DFT results

crystal  symmetry  case  functional  lattice thermal conductivity [W/(m K)]  isotopically pure lattice thermal conductivity [W/(m K)]  lattice thermal conductivity in 100 nm grains [W/(m K)]  lattice thermal diffusivity [mm²/s]  isochoric heat capacity [MJ/(m³ K)]  heat capacity weighted anharmonic linewidth percent of frequency
Ba3Sc2O5S  P4/mmm  at 300 K  DFT (r2SCAN)  3.5  3.5  2.8  1.7  1.99  2.6